Calculations on HfZrZn17 (R3m) with r2SCAN meta-GGA yield a Bader volume averaged over Hf sites of 16.8 Å^3, a Bader volume averaged over Zr sites of 16.6 Å^3 and a Bader volume averaged over Zn sites of 14.4 Å^3.

Calculations on quadruple perovskite Fe4Cu3NdO12 with r2SCAN+U shifted to the HSE06 gap (remark: 4f levels left out) yield a zero-frequency electronic refractive index of 2.79, an electronic dielectric constant of 7.80, a refractive index n (λ = 589 nm) of 3.83, a threshold energy for direct absorption of 1 per micrometer of 2.11 eV, a calculated absorption threshold measured from the band-gap energy of 0.00 eV and a threshold energy for direct absorption of 10 per micrometer of 2.24 eV.

Calculations on ZnRh2Si (P4/mmm, #123) with r2SCAN meta-GGA yield a Fermi-level DOS projected onto Rh 4d orbitals (per eV per Rh atom) of 0.41, a Fermi-level DOS projected onto Zn 3d orbitals (per eV per Zn atom) of 0.009 and a Fermi-level DOS projected onto Si 3p orbitals (per eV per Si atom) of 0.19.

With r2SCAN meta-GGA, we obtain for Zn3RuSr (Pm-3m, #221) a real relative permittivity (n² − k²) at 633 nm of 2.0 and an imaginary part of the relative permittivity at 633 nm of 3.9.